Simulation summary

Calculations on As on Si's site next to O on C's site in 4H-SiC in P63mc (4H polytype, charge +2, spin 1/2, on the hexagonal site of C and the quasi-cubic site of Si, about Cs symmetry, nucleus: As with 3 C at 1.90 Å, part of the defect and with the most spin) with PBEsol on HSE06 geometries yield a quadrupole coupling constant e²qQ/h of ⁷⁵As of -12.5 MHz and an atomic spin population (Voronoi partitioning) of 0.388 electrons. With HSE06, we obtain for As on Zr's site in monoclinic ZrO2 in P21/c (charge 0, spin 1/2, about C1 symmetry, nucleus: As with 4 O at 1.78 to 2.15 Å, part of the defect and with the most spin) (remark: this charge is never the stable one) a quadrupole coupling constant e²qQ/h of ⁷⁵As of -82.5 MHz, an asymmetry parameter of the electric-field-gradient (EFG) tensor of 0.18, an atomic spin population (Voronoi partitioning) of 0.354 electrons, an integrated s spin density inside the atomic PAW sphere of 0.196 electrons and a p-orbital spin population in the atom's PAW sphere of 0.110 electrons.